When a Pt–C defect pair (Pt_Si–Cᵢ) in Si (elemental silicon) (total magnetic moment 0 μB for q = 0 and 1 μB for q = -1, metastable configuration at q = -1) is calculated with HISS (remark: the same atoms are lower as another defect; the spin is unsure), the mass-weighted structural difference ΔQ = (Σ m_i ΔR_i²)^½ between charge states 0 and -1 is 1.06 amu^½ Å and the largest atomic displacement between the 0 and -1 charge states is 0.06 Å.
When a C atom occupying an O lattice site (CO) in HfZrO₄ (hafnium zirconate) [No. 7] (before capture: O site, 2 Hf + 2 Zr at d̄ = 2.19 Å, after capturing an electron: O site, 2 Hf + 2 Zr at d̄ = 2.19 Å, M = 0 μB (q = +4), 1 μB (q = +3), metastable at q = +3) is calculated with HSE06 (remark: it has rearranged away from the named sites), the mass-weighted structural difference ΔQ = (Σ m_i ΔR_i²)^½ between charge states +4 and +3 is 4.69 amu^½ Å and the largest atomic displacement between the +4 and +3 charge states is 0.30 Å.